DFT results

Al$_{2}$SrGe$_{2}$O$_{8}$ (C2/c, No. 15) was studied in r2SCAN, where its electron effective mass for density of states calculations equals 0.45 m0, its effective DOS N$_{c}$ (T = 300 K) equals 7.6e+18 cm^-3, its energy separation between the two lowest conduction bands equals 1.62 eV, its hole effective mass m$_{h}$* equals 8.7 m0, its density of states effective mass of holes equals 13 m0 and its VB effective density of states at 300 K equals 1.2e+21 cm^-3.
Rb5H4Cl (Immm) was studied in r2SCAN+rVV10, where its average net Bader charge per Rb atom equals 0.79 e, its average net Bader charge per H atom equals -0.78 e and its average net Bader charge per Cl atom equals -0.85 e.
BiEu$_{2}$S$_{4}$ (Pnma, No. 62) was studied in r2SCAN, where its occupation n_5d per Eu atom equals 1.6, its occupation n_4f per Eu atom equals 6.6, its centroid of the occupied Eu 4f PDOS (E$_{F}$ = 0) equals -0.60 eV, its occupation n_6s per Bi atom equals 1.9, its centroid of the occupied Bi 6s PDOS (E$_{F}$ = 0) equals -10.27 eV and its occupation n_6p per Bi atom equals 2.1.
FeNa$_{2}$S$_{2}$ (Ibam, No. 72) was studied in r2SCAN, where its electron effective mass for density of states calculations equals 8.5 m0, its effective DOS N$_{c}$ (T = 300 K) equals 6.2e+20 cm^-3, its energy separation to the next conduction band of the same spin equals 0.00 eV, its hole effective mass m$_{h}$* equals 6.7 m0, its density of states effective mass of holes equals 12 m0 and its VB effective density of states at 300 K equals 1e+21 cm^-3.
Within GW (G0W0 from r2SCAN), Ag$_{2}$B$_{2}$Se$_{3}$S (C2, No. 5) is found to have a theoretical smallest direct gap of 2.78 eV, a Z$_{VBM}$ of 0.78, a CBM quasiparticle weight Z of 0.81, a theoretical band gap with SOC of 2.75 eV and a theoretical min. direct gap (incl. SOC) of 2.75 eV.
Within r2SCAN, Cr$_{2}$BiBaO$_{8}$ (C2/m, No. 12) is found to have a Curie temp. of 109 K, a T$_{ord}$ (mean field) of 141 K, a Weiss temperature of 141 K and a spin-wave bandwidth of 201 meV.
PdSc$_{6}$P$_{2}$S$_{3}$ (C2/m, No. 12) was studied in r2SCAN, where its perceptual lightness L* equals 63, its a* equals 2, its CIELAB b* equals -2 and its C* (CIELAB color) equals 3.
Within r2SCAN, NbCaSi$_{2}$O$_{7}$ (C2, No. 5) is found to have a cell volume per atom of 12 Å^3/atom.
Within r2SCAN, Ir$_{2}$Ca$_{8}$Sr (C2/m, No. 12) is found to have a bandwidth of hyperbolic dispersion of 0.00 eV and an average interband ε₂ between 800 and 2500 nm of 31.
Within r2SCAN+rVV10, Bi$_{2}$Pd$_{2}$Sr (P4/nmm, No. 129) is found to have a plasma frequency of 3.98 eV, a root-mean-square Fermi velocity of 5.67 ×10⁵ m/s, a bulk resistivity × electron mean free path of 19.4 ×10⁻¹⁶ Ω m², a lowest plasma frequency ω$_{p}$ of 2.28 eV, a max. plasma freq. of 4.60 eV and a ρ$_{0λ}$ along the best axis of 14.9 ×10⁻¹⁶ Ω m².
Within r2SCAN+U shifted to the HSE06 gap, LiMn$_{2}$P$_{4}$O$_{14}$ (P1, No. 1) is found to have a theoretical absorption threshold measured from the band-gap energy of 0.23 eV, a direct optical absorption onset E$_{onset}$ at 10 μm⁻¹ of 1.79 eV, an absorption coefficient at 589 nm from direct transitions of 0.032 per μm and a limiting efficiency of a 0.5-micrometre-thick solar cell based on the direct absorption spectrum of 21.4 %.
Within r2SCAN, V$_{2}$TiNa$_{2}$Se$_{6}$ (P$\bar{1}$, No. 2) is found to have a saturation magnetisation μ_0M_s of 0.19 T.
Within r2SCAN, AuAgBa$_{4}$O (Cmcm, No. 63) is found to have an average interband ε₂ between 800 and 2500 nm of 21.
C$_{8}$H$_{2}$O$_{4}$Cl$_{4}$ (P2$_{1}$/c, No. 14) was studied in r2SCAN+rVV10, where its occupation n_2p per C atom equals 2.2, its occupied C 2p band centre relative to the VBM equals -5.50 eV, its occupation n_1s per H atom equals 0.4, its occupied H 1s band centre relative to the VBM equals -8.73 eV, its occupation n_2p per O atom equals 4.6 and its occupied O 2p band centre relative to the VBM equals -4.34 eV.
Within r2SCAN, CdZnGa4S8 (P-4) is found to have an occupation n_4d per Cd atom of 10, an occupied Cd 4d band centre relative to the VBM of -7.49 eV, an occupation n_3d per Zn atom of 10, an occupied Zn 3d band centre relative to the VBM of -5.93 eV, an occupation n_4s per Ga atom of 1.0 and an occupied Ga 4s band centre relative to the VBM of -7.33 eV.
SrRuIrGa2 (I-4m2) was studied in r2SCAN, where its Sr-4d N(E$_{F}$) per eV per Sr atom equals 0.12, its Ru-4d N(E$_{F}$) per eV per Ru atom equals 1.35, its Ir-5d N(E$_{F}$) per eV per Ir atom equals 0.66, its Ga-4s N(E$_{F}$) per eV per Ga atom equals 0.030 and its Ga-4p N(E$_{F}$) per eV per Ga atom equals 0.25.